Computed values

(210) slab in vacuum with 9 cation layers cleaved from bulk rock-salt MgO (space group Fm-3m), unpassivated by r2SCAN+rVV10 (remark: not checked against measurements) → average bond length d_avg of surface O coordinated to 4 metal atoms 2.06 angstrom, mean QTAIM charge of surface O with 4 nearest-neighbour cations -1.66 e, average bond length d_avg of surface O coordinated to 5 metal atoms 2.04 angstrom, mean QTAIM charge of surface O with 5 nearest-neighbour cations -1.66 e
a free-standing (111) film of 5 cation layers cut from monoclinic (P21/c) ZrO2, with 1 × (3 O replaced by 2 N) on each face per 49 Å² cell by r2SCAN+rVV10 (remark: not checked against measurements) → average bond length d_avg of surface O coordinated to 4 metal atoms 2.23 angstrom, mean QTAIM charge of surface O with 4 nearest-neighbour cations -1.38 e
a free-standing (111) film of 5 cation layers cut from polar orthorhombic (Pca21) HfO2, polar axis c, with 1 NH3 taken up on each face per 45 Å² cell by r2SCAN+rVV10 (remark: not checked against measurements) → ⟨d_M–O⟩ for μ_4-O at the negative polar surface 2.19 angstrom, average partial charge (Bader) of O with cation coordination number 4 at the negative polar surface -1.33 e
isolated slab with 6 metal-atom layers built from bulk antipolar Pbca Hf0.5Zr0.5O2 in the (100) orientation, 3 H2O adsorbed on each side of the slab per 27 Å² cell, Hf and Zr on alternating planes, indexed to a 10.0 × 5.2 × 5.1 Å bulk cell by r2SCAN+rVV10 (remark: not checked against measurements; some molecules are loosely bound and turn easily; sensitive to the arrangement of H) → mean bond distance from O to its 4 nearest-neighbor cations at the surface where the vacuum level is higher 2.17 angstrom, mean net atomic charge from Bader analysis for oxygen bonded to 4 cations at the surface with the higher vacuum energy level -1.34 e, average bond length of OH bonded to 1 cation on the surface with the higher vacuum level 2.02 angstrom, mean net charge per OH from Bader analysis (bound to 1 cation, higher-vacuum-level face) -0.67 e, mean bond distance of OH bridging 2 cations on the side with the higher vacuum level 2.14 angstrom, average Bader charge of OH bridging 2 cations on the termination with the higher vacuum level -0.68 e
a free-standing (10-10) film of 6 cation layers cut from wurtzite (P63mc) ZnO, 2×1 cell, with 1 × (O replaced by 2 Cl) on each face per 34 Å² cell by r2SCAN+rVV10 (remark: not checked against measurements) → average bond length d_avg of surface O coordinated to 4 metal atoms 1.98 angstrom, mean QTAIM charge of surface O with 4 nearest-neighbour cations -1.26 e